Al2GaAs2Sb (No. 1), Ga_As⁰ (site 2 of 4), 48-atom cell
functional: TASK
remark: doubtful: the moment doesn't fit the electron count, so bands are partly filled on this k-mesh
net spin moment of the cell: 0.966 μB
largest spin moment on one atom: 0.183 μB

Pt4SrSb4P2 (No. 9)
functional: HSE06
computed band gap: 0.4 eV

intermetallic FeCo6Ga5 (No. 65), (010) surface plane, 18.1 Å film
functional: HSE06
remark: doubtful: it includes the strain energy of another functional's geometry
surface energy: 1.0 J/m2

intermetallic RhNiPt3 (No. 8)
functional: r2SCAN
formation energy: -0.1 eV/atom

barium aluminum telluride BaAl2Te4 (No. 125), (101) surface plane, 13.1 Å film
functional: WC
ionization energy: 5.1 eV

intermetallic HfNb2Mo3 (No. 123), Mn_Nb, 1 in 8
functional: r2SCAN
lattice constant a: 3.216 Å
lattice constant c: 9.772 Å
mean distance from the doped site to its 8 nearest neighbours: 2.716 Å
change in volume per atom: -1.691 %

CdPb3S2Se2 (No. 166), (10-10) surface plane, 6.0 Å film
functional: r2SCAN
ionization energy: 4.9 eV

Ba7F12Cl2 (No. 174), Br_Cl (18-fold site), 1 in 4
functional: N12-SX
computed widest gap near the Fermi level: 7.361 eV
computed gap between filled and empty levels: 7.361 eV

Be6Hg2MgZn3Te12 (Cm)
functional: HSEsol
computed band gap: 1.5 eV

intermetallic Sr4CaCdAl14 (No. 121)
functional: HSE06
density of states within about 0.4 eV of the Fermi level: 0.277 states/eV per atom

cadmium mercury sulfide Cd3Hg2S5 (No. 44), (100) surface plane, 8.3 Å film
functional: PBEsol
computed band gap: 1.2 eV

Li2HgSiSe4 (I-42m), (100) surface, 8.6 Å film
functional: PBEsol
ionization energy: 4.8 eV